At the r2SCAN level, Ga$_2$InZr$_2$ in P4/mbm shows a density of electronic states g(E) within roughly 0.4 eV on either side of the Fermi level of 0.441 states/eV per atom.
At the vdW-DF-cx level, a freestanding sheet of ordered In$_{0.75}$Ga$_{0.25}$Te$_{0.25}$Se$_{0.75}$ (remark: doubtful: it includes the strain energy of another functional's geometry) shows an enthalpy of mixing from the two-dimensional end members In$_3$GaSe$_4$ and In$_3$GaTe$_4$ of the same structure type of 8.894 meV/atom.
At the HISS level, the (1 1 0) face of Au$_2$ZrMg$_3$ in Pmc2$_1$ (8.1 Å thick film) shows a density of electronic states g(E) within roughly 0.2 eV on either side of the Fermi level of 0.451 states/eV per atom.
At the r2SCAN level, Bi substituting for Cu (site 2 of 2) in BaCu3O4 in Cmmm (1 in 12) (remark: doubtful: the moment doesn't fit the electron count, so bands are partly filled on this k-mesh) shows a net magnetic moment of the simulation cell (spin only) of 3.6 Bohr magnetons and a largest on-site spin moment of 0.557 Bohr magnetons.
According to r2SCAN, a neutral Mg vacancy in MgSc2Ge2 in P4/mbm (30-atom cell) has an average nearest-neighbor outward relaxation at the defect site of -0.039 Å and a maximum host-atom displacement of 0.062 Å.
At the HISS level, the (11-20) surface of CaAg2S2 in P-3m1 (10.3 Å film) shows a calculated smallest direct gap of 2.398 eV.
At the r2SCAN level, ordered BaSi$_{0.5}$Ge$_{0.5}$N$_2$ in I$\bar{4}$ shows a lowest photon energy hν with α ≥ 10 μm⁻¹ of 3.474 eV, an optical reflectivity at a wavelength of 589 nm of 18.40 %, a refractive index n (λ = 589 nm) of 2.502, an extinction coefficient at 589 nm of 0.000, a refractive index n (λ = 193 nm) of 2.525 and an extinction coefficient at 193 nm of 1.421.
At the PBEsol level, the (1 0 0) face of VO$_2$ in Cmcm (8.4 Å thick film) shows a net magnetization of 0.33 μB/atom.